Within anisotropic Eliashberg theory in r2SCAN, Cu5Ag (P4/mmm) is found to have a T<sub>c</sub> (anisotropic Eliashberg, r2SCAN, any SOC correction included) of 0.0 K.